{"compound": "SrSbO2Te", "space_group": "Cmcm, #63", "method": "r2SCAN meta-GGA", "magnitude of ms(Te) with SOC [Bohr magnetons]": 0.00}
{"compound": "K2Tl2MnO6", "space_group": "C2/m, #12", "method": "r2SCAN meta-GGA", "magnitude of ms(Mn) with SOC [Bohr magnetons]": 2.57}
{"compound": "Ni3Cr2Sb(PO4)6", "space_group": "R3, #146", "method": "r2SCAN+U", "magnitude of ms(Cr) with SOC [Bohr magnetons]": 2.50, "net spin moment μS from a spin-orbit calculation [μB per formula unit]": 11.00}
{"compound": "K3SrNp2O9", "space_group": "P-3m1, #164", "method": "r2SCAN meta-GGA", "magnitude of ms(Np) with SOC [Bohr magnetons]": 0.46}